First-principles data

Task: estimate the r²SCAN result for trigonal TlRuTeO6 (space group No. 149).
Answer: thallium 6s occupation number per atom 1.9, occupied Tl 6s band centre relative to the VBM -2.29 eV, thallium 6p occupation number per atom 0.4, occupied Tl 6p band centre relative to the VBM -3.26 eV, ruthenium 4d occupation number per atom 5.6 and occupied Ru 4d band centre relative to the VBM -4.16 eV

Q: What does r²SCAN give for orthorhombic AgAu3Sn2 intermetallic (space group No. 63)?
A: The tin 5p occupation number per atom is 2.7 and the mean energy of the filled tin 5p states measured from the Fermi level is -3.46 eV.

Task: estimate the r²SCAN result for Pt2Zn13 (space group P-1).
Answer: platinum 5d occupation number per atom 9.4, mean energy of the filled platinum 5d states measured from the Fermi level -3.88 eV, zinc 3d occupation number per atom 10 and mean energy of the filled zinc 3d states measured from the Fermi level -7.92 eV

Q: What does r2SCAN+rVV10 give for CsLiCoSe2 (space group I-4m2)?
A: The cesium 5p occupation number per atom is 6.0, the occupied Cs 5p band centre relative to the VBM is -8.55 eV, the cobalt 3d occupation number per atom is 7.5, the occupied Co 3d band centre relative to the VBM is -2.47 eV, the selenium 4p occupation number per atom is 5.1 and the occupied Se 4p band centre relative to the VBM is -2.31 eV.